First-principles data

formula, functional, remark, F–V pair migration energy along [1-10] (Ir sites) [eV], F–V pair migration energy along [11-2] (Ir sites) [eV], F interstitial migration barrier along [1-10] [eV], F interstitial migration barrier along [11-2] [eV]
fluorine diffusing along a symmetric Σ3 (111)[1-10] tilt boundary in FCC iridium, r²SCAN, this method missed its lab check, 2.36, 2.36, 1.25, 1.25